DFT results

[HSE06] Cu2HfSeS2 (P21/m): median optical transition energy = 5.024 eV
[M06-SX] SnSe (P21/m): median optical transition energy = 2.704 eV
[HLE17] Mg3 O8 V2 (R-3m): median optical transition energy = 6.280 eV
[r2SCANh] Cs2Li2TiSe4 (C222): median optical transition energy = 6.865 eV